| Formula | Space group | Case | Method | Electron band mass [m0] | experiment |
|---|---|---|---|---|---|
| trigonal AlKSe2O8 | P-3m1 | at 8 GPa | PBEsol | 0.50 | - |
| Ge | P43212 | +0.5% biaxial strain in the (001) plane | PBEsol | 0.07 | unstrained Ge (Fd-3m): electron mass = 1.64 m_e (heavy electrons (larger of two masses)) |